First-principles data

We ran RPA+ on r2SCAN's orbitals on migration of the palladium interstitial in diamond-cubic C (charge state 0) (remark: r2SCAN's own value at that k-point differs by 0.65 eV from that with the cell's usual sampling, so the defect's levels disperse or its state differs) and found that its barrier to long-range migration in 3D is 3.86 eV.